{"formula": "rhombohedral RhTi11B24", "sg": "R-3m", "xc": "r2SCAN", "B0 [GPa]": 259}
{"formula": "orthorhombic CdCuZr", "sg": "Cmcm", "xc": "r2SCAN", "B0 [GPa]": 96}
{"formula": "orthorhombic Cr3C", "sg": "Pnma", "xc": "r2SCAN", "B0 [GPa]": 192}
{"formula": "orthorhombic NiMn3P2", "sg": "Pmc21", "xc": "r2SCAN", "B0 [GPa]": 98}
{"formula": "orthorhombic La5Ge2C2", "sg": "Pbam", "xc": "r2SCAN+rVV10", "B0 [GPa]": 60}
{"formula": "cubic Ga12RuTb4", "sg": "Im-3m", "xc": "r2SCAN", "B0 [GPa]": 90}
{"formula": "orthorhombic NiPt2Ge", "sg": "Fmmm", "xc": "r2SCAN", "B0 [GPa]": 214}
{"formula": "cubic Ti2Sc2O7", "sg": "Fd-3m", "xc": "r2SCAN+U", "B0 [GPa]": 210}
{"formula": "monoclinic W2ScNaO8", "sg": "P2/c", "case": "nonmagnetic calculation", "xc": "r2SCAN", "B0 [GPa]": 126}
{"formula": "tetragonal Pr5Si3", "sg": "I4/mcm", "xc": "r2SCAN", "B0 [GPa]": 59}
{"formula": "triclinic Mo7PtSe16", "sg": "P1", "xc": "r2SCAN+rVV10", "B0 [GPa]": 46}
{"formula": "double perovskite MoNiBa2O6", "sg": "Fm-3m", "xc": "r2SCAN+U", "B0 [GPa]": 144}
{"formula": "NbRu3", "sg": "P63/mmc", "xc": "r2SCAN", "B0 [GPa]": 287}
{"formula": "tetragonal Ga24RhCo11", "sg": "I4/mmm", "xc": "r2SCAN", "B0 [GPa]": 133}
{"formula": "trigonal GaBiTeO6", "sg": "P312", "xc": "r2SCAN+rVV10", "B0 [GPa]": 155}
{"formula": "orthorhombic ZnRhSc", "sg": "Pnma", "xc": "r2SCAN", "B0 [GPa]": 126}